DFT (PBEsol) predicts that Hf substituting for Sn in CdSnS3 (space group R32) (1 in 6) has a substitution energy of -3.3 eV.
DFT (PBE) gives a Hf atom occupying a vanadium lattice site (site 3 of 3) in Bi3V3N8 (space group Pm, no. 6) (1 out of 6) (remark: doubtful) a substitution energy of -0.4 eV.
DFT (PBE) predicts that a La atom occupying a Sr lattice site in SrCd2As2 (space group P-3m1, no. 164) (biaxially strained by +1.2% in the ordered crystal's own (0001) plane, 1 out of 6) (remark: doubtful: it includes the strain energy of another functional's geometry) has a substitution energy of 0.1 eV.
vdW-DF predicts that a K atom occupying a Ba lattice site (site 1 of 2) in Ba3HfTi2O9 (space group Pmm2, no. 25) (1 out of 6) (remark: doubtful: it includes the strain energy of another functional's geometry) has a substitution energy of 4.1 eV.
PBE+D3(BJ) gives an Al atom occupying a Cd lattice site in CdTeMoO6 (space group P-42_1m, no. 113) (1 out of 4) (remark: doubtful) a substitution energy of -2.3 eV.
DFT (r2SCAN) gives an In atom occupying a Mg lattice site (site 2 of 2) in Mg3Zn2O5 (space group R-3m, no. 166) (1 out of 12) (remark: doubtful: it includes the strain energy of another functional's geometry) a substitution energy of 5.3 eV.
DFT (r2SCAN) predicts that an Al atom occupying a Ti lattice site in pyrochlore La2Ti2O7 (1 out of 8) (remark: doubtful: it includes the strain energy of another functional's geometry) has a substitution energy of 3.6 eV.
SevenNet-0+D3(BJ) (machine-learned potential) gives a Cl atom occupying an O lattice site (site 2 of 3) in MgSiO3 (space group C2/m, no. 12) (1 out of 18) a substitution energy of 5.0 eV.
DFT (PBE) gives a Sn atom occupying an In lattice site (site 2 of 2) in In3GaP4 (space group Amm2, no. 38) (1 out of 12) (remark: doubtful: it includes the strain energy of another functional's geometry) a substitution energy of 1.0 eV.
DFT (r2SCAN) gives a Nb atom occupying a Zr lattice site in rock-salt ZrN (1 out of 16) a substitution energy of 1.6 eV.
DFT (PBEsol) predicts that Li substituting for Zn in Mg3ZnO4 (space group Pm-3m) (1 in 8) has a substitution energy of -0.4 eV.
DFT-LDA predicts that a Mg atom occupying a Cu lattice site in SnCuO2 (space group P4mm, no. 99) (1 out of 8) (remark: doubtful: it includes the strain energy of another functional's geometry) has a substitution energy of -3.9 eV.
DFT (PBE) gives P substituting for Si (site 5 of 5) in SnSi5C6 (space group P3m1) (1 in 15) a substitution energy of 2.2 eV.
PET-OMat-S (machine-learned potential) predicts that a Hf atom occupying a Zr lattice site (site 2 of 2) in Zr2GeSiO8 (space group I-4, no. 82) (1 out of 4) has a substitution energy of -0.3 eV.
DFT (PBE) gives Cd substituting for Ga in B2 NiGa (space group Pm-3m) (1 in 16) a substitution energy of 0.7 eV.
DFT (PBEsol) gives a Ge atom occupying an Al lattice site (site 5 of 6) in Al6As4PSb (space group Cm, no. 8) (1 out of 12) (remark: doubtful: it includes the strain energy of another functional's geometry) a substitution energy of 1.3 eV.
DFT (PBEsol) predicts that a Bi atom occupying a Se lattice site (site 1 of 3) in Pb2Sn4S3Se3 (space group Pm, no. 6) (1 out of 6) has a substitution energy of 1.8 eV.
DFT (PBE) predicts that P substituting for Si in diamond cubic Si (space group Fd-3m) (1 in 54) has a substitution energy of 0.2 eV.
PET-OMat-S+D3(BJ) (machine-learned potential) gives a Br atom occupying a Cl lattice site in alpha-BeCl2 (1 out of 20) a substitution energy of 0.6 eV.
MACE-MPA-0 (machine-learned potential) predicts that a C atom occupying a N lattice site (next to 6 Sc) in Sc2InN3 (space group P-3m1, no. 164) (1 out of 12) has a substitution energy of 3.0 eV.
DFT (PBE) gives Se substituting for Te (site 3 of 6) in a sheet of Bi3SbTe6 (1 in 12) a substitution energy of -0.2 eV.
DFT (PBE) predicts that a C atom occupying a Ge lattice site in GeSi5 (space group P-1, no. 2) (1 out of 4) (remark: doubtful) has a substitution energy of 1.7 eV.
PBE+D3(BJ) gives a S atom occupying a P lattice site in InP (1 out of 16) (remark: doubtful: it includes the strain energy of another functional's geometry) a substitution energy of 0.0 eV.
optB88-vdW predicts that As substituting for Te (site 1 of 5) in WMo3Se3Te5 (space group P3m1) (1 in 15) has a substitution energy of 0.6 eV.
DFT-LDA gives an As atom occupying a S lattice site (site 4 of 4) in Mo3ReS8 (space group Pmm2, no. 25) (1 out of 16) (remark: doubtful: it includes the strain energy of another functional's geometry) a substitution energy of 1.7 eV.
DFT-LDA predicts that Si substituting for B (site 4 of 4) in AlB4N4P (space group R3m) (1 in 16) (remark: doubtful: it includes the strain energy of another functional's geometry) has a substitution energy of 4.2 eV.
PET-MAD-S 1.6 (machine-learned potential) predicts that a Se atom occupying an As lattice site (next to 4 Ga) in InGa2As3 (space group Cm, no. 8) (in-plane biaxial strain of +0.8%, (10-10) orientation (pseudocubic {211}), 1-in-12 substitution) has a substitution energy of -0.2 eV.
DFT (r2SCAN) gives a Fe atom occupying an Ir lattice site in Sr3CdIrO6 (space group R-3c, no. 167) (1 out of 4) (remark: doubtful: it includes the strain energy of another functional's geometry) a substitution energy of -1.6 eV.
SevenNet-l3i5 (machine-learned potential) gives a Cl atom occupying an O lattice site (next to 1 Si and 2 Sn) in Sn3SiO8 (space group Cmmm, no. 65) (1 out of 16) a substitution energy of 3.2 eV.
PET-MAD-S 1.6 (machine-learned potential) gives a S atom occupying an As lattice site in Al2PAs (space group P-4m2, no. 115) (1 out of 8) a substitution energy of -0.8 eV.
DFT (PBE) gives a Mn atom occupying an Os lattice site in orthorhombic OsB2 (1 out of 8) (remark: doubtful: it includes the strain energy of another functional's geometry) a substitution energy of -0.7 eV.
DFT (PBEsol) predicts that a Ga atom occupying a Si lattice site in AlB2-type YSi2 (1 out of 16) has a substitution energy of -0.2 eV.